First-principles data

compound; symmetry; system; functional; computed band gap [eV]
BeCd3S4; I-42m; -1% uniaxial strain along [110]; PBEsol0; 3.2
monoclinic C₂₂H₁₂S₂; P2₁, No. 4; -; r2SCAN+D4; 1.6